DFT results

Calculations on Zr$_2$Se$_3$Te (Cm, monoclinic) with DFT-LDA yield a calculated E$_g$ of 0.00 eV.